Simulation summary

Within r2SCAN, oxygen vacancy occupied by one hydrogen atom in low-density amorphous InGaZnO4 (ρ = 5.24 g/cm³) (Zn–H–In bridge in charge state 0, Zn–H 1.72 Å, H–In 1.91 Å, min. H···O separation 2.70 Å) (remark: a learned potential made the glass) is found to have a net charge on H by Bader partitioning of -0.38 e.